{"formula": "rutile germanium dioxide", "sg": "P4₂/mnm", "case": "Er incorporated on the Ge sublattice", "xc": "DD-RSH-CAM", "remark": "a charge may not be stable; the host's gap may be too wide; this method missed its lab check; 4f levels left out", "charge-state transition level (1+/0) referenced to the VBM [eV]": 1.29, "donor ionization energy (1+/0) [eV]": 3.90, "acceptor ionization energy (0/1-) [eV]": 1.49, "charge-state transition level (0/1-) under the CBM [eV]": 3.71}
{"formula": "Cl_ad on free-standing 1L 2H-WSe₂ at ε_biax = −2%", "xc": "r2SCAN+rVV10 with spin–orbit coupling", "remark": "such values missed their lab check", "charge-state transition level (1+/0) referenced to the VBM [eV]": -0.61, "donor ionization energy (1+/0) [eV]": 2.03, "vacuum-aligned ε(+1/0) [eV]": -5.64, "acceptor ionization energy (0/1-) [eV]": 0.33, "charge-state transition level (0/1-) under the CBM [eV]": 1.09, "vacuum-aligned ε(0/-1) [eV]": -4.70}
{"formula": "galena (lead sulfide)", "sg": "Fm3̄m", "case": "Rh incorporated on the Pb sublattice", "xc": "DD-RSH-CAM", "remark": "spin-orbit coupling matters here, and is left out; less sure for a partly filled d or f shell; a charge may not be stable; this method missed its lab check", "acceptor ionization energy (0/1-) [eV]": 0.53, "charge-state transition level (0/1-) under the CBM [eV]": 0.06}
{"formula": "wurtzite gallium nitride", "case": "Li incorporated on the Ga sublattice adjacent to O incorporated on the N sublattice, net spin 1 μB at charge 0 and 0 μB at charge -1", "xc": "HISS", "remark": "this method missed its lab check", "acceptor ionization energy (0/1-) [eV]": 1.14, "charge-state transition level (0/1-) under the CBM [eV]": 2.92}
{"formula": "ZrSiO4", "sg": "I41/amd", "case": "interstitial B", "xc": "G₀W₀@r2SCAN + r2SCAN relaxation energies", "remark": "a lower state may be missing; a charge may not be stable; the host's gap may be too narrow; not converged with the cell's size; not checked against measurements", "charge-state transition level (1-/2-) referenced to the VBM [eV]": 6.20, "charge-state transition level (2-/3-) referenced to the VBM [eV]": 5.93}
{"formula": "monoclinic zirconia", "case": "P incorporated on the O sublattice, on the 4e site with 3 Zr + 1 O neighbours at a mean 2.21 Å", "xc": "HSE06", "remark": "an unsure finite-size correction; the host's gap may be too narrow; not checked against measurements", "charge-state transition level (7+/5+) referenced to the VBM [eV]": 2.34, "charge-state transition level (7+/5+) under the CBM [eV]": 2.94}
{"formula": "Bi on Mo's site in free-standing monolayer 2H-MoTe2", "xc": "dielectric-dependent range-separated hybrid r2SCAN", "remark": "the defect holds the carrier little better than the perfect sheet does; a charge is only barely stable; such values missed their lab check", "charge-state transition level (1-/2-) referenced to the VBM [eV]": 1.70, "charge-state transition level (1-/2-) under the CBM [eV]": 0.21, "vacuum-aligned ε(-1/-2) [eV]": -3.70}
{"formula": "cubic indium oxide", "case": "Zn incorporated on the In sublattice adjacent to Zr incorporated on the In sublattice, in its lowest form at each charge", "xc": "HSE06", "remark": "the pair may not be bound; not checked against measurements", "charge-state transition level (2+/1+) referenced to the VBM [eV]": 0.17, "pressure coefficient of ε(+2/+1) − EV [meV/GPa]": -13, "pressure coefficient of the (+2/+1) transition level relative to the conduction band, as depth below the CBM [meV/GPa]": 50}
{"formula": "rhombohedral lanthanum aluminate", "sg": "R3̄c", "case": "Ga incorporated on the La sublattice", "xc": "r2SCAN with HSE06 band edges", "remark": "r2SCAN misplaces the host's 4f levels; the host's gap may be too narrow", "charge-state transition level (0/2-) referenced to the VBM [eV]": 3.25, "charge-state transition level (0/2-) under the CBM [eV]": 2.07}
{"formula": "monoclinic HfO2", "sg": "P21/c", "case": "Sn on Hf's site next to Y on Hf's site, in its lowest form at each charge", "xc": "DD-r2SCAN", "remark": "not checked against measurements", "charge-state transition level (1+/0) referenced to the VBM [eV]": 0.76, "pressure coefficient of ε(+1/0) − EV [meV/GPa]": -4, "pressure coefficient of the (+1/0) transition level relative to the conduction band, as depth below the CBM [meV/GPa]": 12}
{"formula": "interstitial H inside the layer in free-standing monolayer GaSe", "xc": "rev-vdW-DF2", "remark": "one charge is never the lowest in HSE06 (negative U); its spin or shape changed in this method; such values missed their lab check", "charge-state transition level (1+/0) referenced to the VBM [eV]": 1.39, "donor ionization energy (1+/0) [eV]": 0.47, "vacuum-aligned ε(+1/0) [eV]": -4.62, "acceptor ionization energy (0/1-) [eV]": 0.96, "charge-state transition level (0/1-) under the CBM [eV]": 0.91, "vacuum-aligned ε(0/-1) [eV]": -5.06}
{"formula": "4H-SiC", "sg": "P63mc", "case": "F on C's site next to Mg on Si's site, in its lowest form at each charge", "xc": "HSE06", "remark": "its two charges lie on unlike sites or axes; not checked against measurements", "charge-state transition level (1+/1-) referenced to the VBM [eV]": 1.90, "pressure coefficient of ε(+1/-1) − EV [meV/GPa]": 4, "pressure coefficient of the (+1/-1) transition level relative to the conduction band, as depth below the CBM [meV/GPa]": -2}
{"formula": "A-lanthanum oxide", "case": "Co incorporated on the La sublattice, net spin 3 μB at charge -1 and 2 μB at charge -2, in a metastable form at charge -2", "xc": "r2SCAN", "remark": "it has rearranged away from the named sites; this method missed its lab check", "charge-state transition level (1-/2-) referenced to the VBM [eV]": 3.20, "charge-state transition level (1-/2-) under the CBM [eV]": 1.03}
{"formula": "Cu adatom on freestanding monolayer 1T-SnS₂", "xc": "r2SCAN+rVV10", "remark": "the adatom has sunk in, nearly as a split interstitial; such values missed their lab check", "charge-state transition level (1+/0) referenced to the VBM [eV]": 1.22, "donor ionization energy (1+/0) [eV]": 0.74, "vacuum-aligned ε(+1/0) [eV]": -5.90}
{"formula": "HfZrO4", "sg": "Pc", "case": "Si on Hf's site next to a vacancy of O, on the O site with 2 Hf + 1 Zr neighbours at a mean 2.11 Å, net spin 0 μB at charge +2 and 1 μB at charge +1", "xc": "HSE06", "remark": "one charge is never the lowest (negative U)", "charge-state transition level (2+/1+) referenced to the VBM [eV]": 4.21, "charge-state transition level (2+/1+) under the CBM [eV]": 1.41}
{"formula": "rhombohedral bismuth selenide", "case": "Pd incorporated on the Bi sublattice", "xc": "HSE06", "remark": "spin-orbit coupling matters here, and is left out; less sure for a partly filled d or f shell; a charge may not be stable; this method missed its lab check", "charge-state transition level (1+/0) referenced to the VBM [eV]": 0.29, "donor ionization energy (1+/0) [eV]": 0.54, "acceptor ionization energy (0/1-) [eV]": 0.38, "charge-state transition level (0/1-) under the CBM [eV]": 0.46}
{"formula": "wurtzite AlN", "sg": "P63mc", "case": "B on Al's site next to interstitial H, net spin 1 μB at charge 0 and 0 μB at charge -1, in a metastable form at charge -1", "xc": "r2SCAN", "remark": "one charge is never the lowest (negative U); this method missed its lab check", "acceptor ionization energy (0/1-) [eV]": 4.37, "charge-state transition level (0/1-) under the CBM [eV]": 0.53}
{"formula": "additional germanium atom in the amorphous Zr₂Al₂O₇ matrix", "case": "mean over cells' lowest sites", "xc": "DD-PBE0 on r2SCAN geometries", "remark": "not checked against measurements; a learned potential made the glass", "charge-state transition level (4+/2+) referenced to the VBM [eV]": 3.35, "charge-state transition level (2+/0) referenced to the VBM [eV]": 4.41}
{"formula": "ordered In₀.₁₂₅Al₀.₈₇₅N", "sg": "Cm", "case": "Pt incorporated on the In sublattice, an ordered alloy", "xc": "r2SCAN with HSE06 band edges", "remark": "spin-orbit coupling matters here, and is left out; less sure for a partly filled d or f shell; the host's gap may be too narrow", "charge-state transition level (1-/2-) referenced to the VBM [eV]": 3.66, "charge-state transition level (1-/2-) under the CBM [eV]": 0.87}
{"formula": "MgZnSe2", "sg": "P-4m2", "case": "interstitial N, an ordered alloy", "xc": "r2SCAN+rVV10 with HSE06 band edges", "remark": "a lower state may be missing; the host's gap may be too narrow", "charge-state transition level (1+/0) referenced to the VBM [eV]": 1.05, "donor ionization energy (1+/0) [eV]": 1.89, "acceptor ionization energy (0/1-) [eV]": 1.49, "charge-state transition level (0/1-) under the CBM [eV]": 1.46}
{"formula": "wurtzite cadmium sulfide", "case": "Bi incorporated on the Cd sublattice", "xc": "DD-RSH-CAM", "remark": "spin-orbit coupling matters here, and is left out; a charge may not be stable", "charge-state transition level (2+/1+) referenced to the VBM [eV]": 0.28, "charge-state transition level (2+/1+) under the CBM [eV]": 2.53}
{"formula": "luzonite Ga₀.₇₅Al₀.₂₅As", "sg": "P4̄3m", "case": "Ag incorporated on the Al sublattice, an ordered alloy", "xc": "DD-RSH-CAM", "remark": "less sure for a partly filled d or f shell", "acceptor ionization energy (0/1-) [eV]": 0.47, "charge-state transition level (0/1-) under the CBM [eV]": 1.42, "charge-state transition level (1-/2-) referenced to the VBM [eV]": 0.81, "charge-state transition level (1-/2-) under the CBM [eV]": 1.08}
{"formula": "ordered Ga₀.₇₅Al₀.₂₅P", "sg": "P4̄3m", "case": "Pd incorporated on the Ga sublattice, an ordered alloy", "xc": "DD-RSH-CAM", "remark": "less sure for a partly filled d or f shell", "charge-state transition level (1+/0) referenced to the VBM [eV]": 0.42, "donor ionization energy (1+/0) [eV]": 1.96, "acceptor ionization energy (0/1-) [eV]": 1.06, "charge-state transition level (0/1-) under the CBM [eV]": 1.31, "charge-state transition level (1-/2-) referenced to the VBM [eV]": 1.48, "charge-state transition level (1-/2-) under the CBM [eV]": 0.90}
{"formula": "wurtzite zinc oxide", "sg": "P6₃mc", "case": "Os incorporated on the Zn sublattice, in its lowest form at each charge", "xc": "DD-r2SCAN", "remark": "the spin is unsure; not checked against measurements", "charge-state transition level (2+/1+) referenced to the VBM [eV]": 2.63, "pressure coefficient of ε(+2/+1) − EV [meV/GPa]": -15, "pressure coefficient of the (+2/+1) transition level relative to the conduction band, as depth below the CBM [meV/GPa]": 30}
{"formula": "tetragonal BaTiO3", "sg": "P4mm", "case": "Bi on Ti's site", "xc": "G₀W₀@r2SCAN + r2SCAN relaxation energies", "remark": "the perfect host is probably unstable at 0 K; spin-orbit coupling matters here, and is left out; the host's gap is unsure; not converged with the cell's size; not checked against measurements", "charge-state transition level (1+/1-) referenced to the VBM [eV]": 1.73}
{"formula": "Pt adatom on freestanding monolayer 1T-HfSe₂", "xc": "r2SCAN+rVV10", "remark": "depends on the cell's size; such values missed their lab check", "charge-state transition level (1-/2-) referenced to the VBM [eV]": 1.35, "charge-state transition level (1-/2-) under the CBM [eV]": -0.40, "vacuum-aligned ε(-1/-2) [eV]": -4.55}
{"formula": "boron nitride", "sg": "F4̄3m", "case": "Rh incorporated on the B sublattice", "xc": "DD-RSH-CAM", "remark": "less sure for a partly filled d or f shell", "charge-state transition level (2+/1+) referenced to the VBM [eV]": 1.50, "charge-state transition level (2+/1+) under the CBM [eV]": 5.04, "charge-state transition level (1+/0) referenced to the VBM [eV]": 2.71, "donor ionization energy (1+/0) [eV]": 3.83, "acceptor ionization energy (0/1-) [eV]": 3.66, "charge-state transition level (0/1-) under the CBM [eV]": 2.88}
{"formula": "quartz (silica)", "sg": "P3₂21", "case": "Ge incorporated on the Si sublattice adjacent to Zr incorporated on the Si sublattice, net spin 0 μB at charge 0 and 1 μB at charge -1", "xc": "HISS", "remark": "the same atoms are lower as another defect; the pair isn't bound at some charges; this method missed its lab check", "acceptor ionization energy (0/1-) [eV]": 7.70, "charge-state transition level (0/1-) under the CBM [eV]": 1.27}
{"formula": "α-Al2O3", "sg": "R-3c", "case": "interstitial Al, net spin 0 μB at charge +3 and 1 μB at charge +2", "xc": "HSE06", "remark": "one charge is never the lowest (negative U)", "charge-state transition level (3+/2+) referenced to the VBM [eV]": 6.91, "charge-state transition level (3+/2+) under the CBM [eV]": 1.20}